Computed values

We ran MACE-MPA-0 (machine-learned potential) on HgZn4SeTe4 in Cm, monoclinic (under 1.5 GPa pressure) and found that its atomic volume is 28.9 Å³/atom.
When TiPt2S2Se4 in P3m1, trigonal (under 1 GPa pressure) is calculated with LDA, the DOS within ~0.2 eV of E_F is 0.295 states/eV per atom.
When PTO in Amm2, orthorhombic is calculated with r²SCAN, the enthalpy of formation is -2.58 eV per atom. As measured, PbTiO3 (macedonite, P4mm) has a formation enthalpy of -1198.7 kJ/mol (298.15 K).
When Mg4ZrAg5 in P4/mmm (+0.5% biaxial strain in the (110) plane) is calculated with vdW-DF3-opt1, the DOS within ~0.2 eV of E_F is 0.486 states/eV per atom.
We ran r²SCAN on Mo3Si4Ge2 in C2, monoclinic and found that its ρ is 7.248 g/cm3, its average nearest-neighbour interatomic distance is 2.570 Å, its cell length a is 4.652 Å, its lattice parameter b is 8.081 Å, its c-axis lattice parameter is 6.648 Å and its angle between the a and c axes of the conventional cell is 90.24 degrees.
When ZnGaAlS4 in I-4, tetragonal (under biaxial strain of +2.4% in the (001) plane) is calculated with PBEsol+D3(BJ), the orientationally averaged effective hole mass (harmonic average) is 0.551 mₑ.
When Ba5Bi2O2 in P4/mmm is calculated with SCAN, the atomic volume is 34.2 Å³/atom.
When VIr2Co in Pmmn, orthorhombic is calculated with PET-OMat-S (machine-learned potential), the enthalpy of formation is -0.38 eV per atom.
We ran HSE on Pd6HfGe4 in P-6m2 and found that its calculated band gap E_g is 0.00 eV.
We ran HSE on K2MoF6 in P-3m1, trigonal and found that its net spin moment is 0.22 μ_B/atom.
When BaScGa2O6 in R-3, rhombohedral is calculated with r²SCAN, the calculated band gap E_g is 0.00 eV.
When Bi2CN2O2 in P63/mmc is calculated with r²SCAN, the Θ_D (elastic) is 241.1 K.
We ran LDA on Ti5Ta in Amm2, orthorhombic and found that its DOS within ~0.2 eV of E_F is 1.471 states/eV per atom.
We ran HSE06+D3 on LuHI2 in P6_3/mmc, hexagonal (uniaxial strain ∥ [11-20]: +1.6%) (remark: doubtful: the cell may not be fully relaxed) and found that its c-axis lattice parameter is 15.78 Å, its ρ is 6.736 g/cm3 and its average transverse strain is -0.118 %.
We ran GGA-PBEsol on TaSiCSn in Pmm2 and found that its atomic volume is 17.0 Å³/atom.
We ran GGA-PBEsol on Mn2Rh3As in P-3m1 and found that its atomic volume is 13.7 Å³/atom.
When Ba2CdP2 in Cmc2_1, orthorhombic (at the lattice parameters of Ba2MgP2) is calculated with r²SCAN, the average nearest-neighbour interatomic distance is 2.883 Å and the average of the 4 shortest interatomic distances from the Cd site is 2.754 Å.
When Co2AuSn4 in R-3m, rhombohedral is calculated with PET-OMat-S (machine-learned potential), the single-crystal elastic constant C44 is 43.32 GPa, the Poisson's ratio (Voigt–Reuss–Hill average) is 0.322, the longitudinal wave velocity of the polycrystalline aggregate is 3.906 km s⁻¹, the polycrystalline shear wave velocity is 2.001 km s⁻¹ and the Θ_D (elastic) is 246.2 K.
We ran r²SCAN on CrCo2NiN in P4/mmm and found that its DOS within ~0.2 eV of E_F is 0.757 states/eV per atom, its near-E_F spin polarization is -12.79 % and its maximum site-projected spin moment is 2.331 μ_B.
When Co2Ru2NiAg in Amm2, orthorhombic is calculated with GGA-PBEsol, the ρ is 10.86 g/cm3, the average nearest-neighbour interatomic distance is 2.511 Å, the cell length a is 3.590 Å, the lattice parameter b is 3.705 Å, the c-axis lattice parameter is 11.19 Å and the average of the 12 shortest interatomic distances from the Ru site is 2.582 Å.
We ran mBEEF on C6H14O5 in C2, monoclinic and found that its effective mass of electrons is 2.36 mₑ.
We ran r²SCAN on delafossite LaCuO2 in R-3m, rhombohedral (under biaxial strain of -3% in the (11-20) plane) and found that its effective mass of electrons is 0.65 mₑ.
We ran GGA-PBEsol on ZrTiPd2Cu2Al2 in P-4m2 and found that its atomic volume is 14.8 Å³/atom.
When Ti2ZrRuN4 in P-6m2 is calculated with GGA-PBEsol, the calculated band gap E_g is 0.00 eV.